Simulation summary

We ran DD-r2SCAN on a substitutional Pd impurity at the Si site (Pd_Si) in alpha-quartz silica (P3221, No. 154) (most favourable atomic arrangement for each defect charge) (remark: the spin is unsure; the supercell may bias an open shell's anisotropy; not checked against measurements) and found that its rate of change of formation energy with (001) in-plane biaxial tensile strain at charge 0 is 33 meV/%, its strain derivative of the defect formation energy for uniaxial stress along [100] (tensile strain positive), charge state 0, minimum over defect orientations is -24 meV/% and its dE_f/dε for uniaxial stress ∥ [100] (ε > 0 in tension, q = 0, max. over orientations) is 35 meV/%.

When the complex formed by a substitutional F impurity at the O site and a substitutional N impurity at the O site (F_O–N_O) in baddeleyite-type hafnia (most favourable atomic arrangement for each defect charge) is calculated with DD-r2SCAN (remark: the supercell may bias an open shell's anisotropy; unreliable, as a carrier is only weakly bound; not checked against measurements), the rate of change of the formation energy with equibiaxial tensile strain in (001), charge -1, Fermi level at the top of the valence band is -68 meV/% and the formation energy change per unit tensile strain under [100] uniaxial stress, q = -1, EF at the valence band maximum is -99 meV/%.

We ran HSE06 hybrid DFT on vanadium (V, which isn't a vacancy) on In's site in bixbyite In2O3 (Ia-3) (in its lowest form at each charge) (remark: the supercell may bias an open shell's anisotropy; not checked against measurements) and found that its lower bound over defect orientations of the formation energy change per unit tensile biaxial strain in the (001) plane, defect charge 0 is 74 meV/%, its largest (most positive or least negative) strain derivative of the formation energy among defect orientations, (001) biaxial tension, q = 0 is 79 meV/%, its strain derivative of the defect formation energy for uniaxial stress along [110] (tensile strain positive), charge state 0, minimum over defect orientations is 24 meV/% and its dE_f/dε for uniaxial stress ∥ [110] (ε > 0 in tension, q = 0, max. over orientations) is 26 meV/%.

We ran HSE06 hybrid DFT on a N interstitial defect (N_i) in beta-gallium(III) oxide (C2/m, No. 12) (most favourable atomic arrangement for each defect charge) (remark: the supercell may bias an open shell's anisotropy; not checked against measurements) and found that its rate of change of formation energy with (001) in-plane biaxial tensile strain at charge 0 is -159 meV/% and its strain coefficient of the formation energy for uniaxial stress along [100], tension positive, charge state q = 0 is -12 meV/%.

We ran r2SCAN meta-GGA on a substitutional Ca impurity at the Al site (Ca_Al) in sapphire (aluminum oxide) (most favourable atomic arrangement for each defect charge) (remark: the supercell may bias an open shell's anisotropy; not checked against measurements) and found that its rate of change of formation energy with (001) in-plane biaxial tensile strain at charge 0 is -357 meV/%, its strain derivative of the defect formation energy for uniaxial stress along [100] (tensile strain positive), charge state 0, minimum over defect orientations is -148 meV/% and its dE_f/dε for uniaxial stress ∥ [100] (ε > 0 in tension, q = 0, max. over orientations) is -112 meV/%.

We ran r2SCAN meta-GGA on a substitutional vanadium impurity at the La site in hexagonal lanthana (most favourable atomic arrangement for each defect charge) (remark: the supercell may bias an open shell's anisotropy; not checked against measurements) and found that its rate of change of the formation energy with equibiaxial tensile strain in (001), charge +1, Fermi level at the top of the valence band is 209 meV/%, its dE_f/dε for uniaxial stress ∥ [100] (ε > 0 in tension, q = +1, EF = E_VBM, min. over orientations) is 33 meV/% and its max ∂E_form/∂ε for [100] uniaxial stress, tension positive, maximum taken over orientations, charge state q = +1, εF = VBM is 44 meV/%.

We ran r2SCAN meta-GGA on a substitutional Ni impurity at the Zr site (Ni_Zr) in monoclinic zirconium dioxide (P21/c, No. 14) (most favourable atomic arrangement for each defect charge) (remark: the supercell may bias an open shell's anisotropy; not checked against measurements) and found that its rate of change of the formation energy with equibiaxial tensile strain in (001), charge -1, Fermi level at the top of the valence band is 73 meV/% and its formation energy change per unit tensile strain under [100] uniaxial stress, q = -1, EF at the valence band maximum is -28 meV/%.

We ran DD-r2SCAN on the complex formed by a substitutional O impurity at the N site and a N vacancy (O_N–V_N) in beta-silicon nitride (most favourable atomic arrangement for each defect charge) (remark: the supercell may bias an open shell's anisotropy; not checked against measurements) and found that its rate of change of the formation energy with equibiaxial tensile strain in (001), charge -1, Fermi level at the top of the valence band is 145 meV/%, its dE_f/dε for uniaxial stress ∥ [100] (ε > 0 in tension, q = -1, EF = E_VBM, min. over orientations) is -13 meV/% and its max ∂E_form/∂ε for [100] uniaxial stress, tension positive, maximum taken over orientations, charge state q = -1, εF = VBM is 131 meV/%.

When a substitutional Si impurity at the Hf site (Si_Hf) in ordered Hf0.5Zr0.5O2 (Pc, No. 7) (atomically ordered alloy, global-minimum geometry for each charge state q) is calculated with HSE06 hybrid DFT (remark: the supercell may bias an open shell's anisotropy; not checked against measurements), the rate of change of the formation energy with equibiaxial tensile strain in (001), charge -1, Fermi level at the top of the valence band is -65 meV/% and the formation energy change per unit tensile strain under [100] uniaxial stress, q = -1, EF at the valence band maximum is 1 meV/%.

When an oxygen–zinc divacancy (V_O–V_Zn) in IGZO (P2/m, No. 10) (cation-ordered supercell, global-minimum configuration found per charge state) is calculated with DD-r2SCAN (remark: the supercell may bias an open shell's anisotropy; not checked against measurements), the rate of change of the formation energy with equibiaxial tensile strain in (001), charge +1, Fermi level at the top of the valence band is -116 meV/% and the formation energy change per unit tensile strain under [100] uniaxial stress, q = +1, EF at the valence band maximum is -78 meV/%.

We ran DD-r2SCAN on a substitutional Zn impurity at the Si site (Zn_Si) in sinoite (disilicon dinitride oxide) (most favourable atomic arrangement for each defect charge) (remark: the supercell may bias an open shell's anisotropy; not checked against measurements) and found that its rate of change of formation energy with (001) in-plane biaxial tensile strain at charge 0 is -137 meV/% and its strain coefficient of the formation energy for uniaxial stress along [100], tension positive, charge state q = 0 is -82 meV/%.

When the complex formed by a substitutional Al impurity at the Sn site and an O vacancy (Al_Sn–V_O) in tetragonal rutile tin dioxide (most favourable atomic arrangement for each defect charge) is calculated with HSE06 hybrid DFT (remark: the supercell may bias an open shell's anisotropy; not checked against measurements), the rate of change of the formation energy with equibiaxial tensile strain in (001), charge +2, Fermi level at the top of the valence band is 80 meV/%, the dE_f/dε for uniaxial stress ∥ [100] (ε > 0 in tension, q = +2, EF = E_VBM, min. over orientations) is 15 meV/% and the max ∂E_form/∂ε for [100] uniaxial stress, tension positive, maximum taken over orientations, charge state q = +2, εF = VBM is 19 meV/%.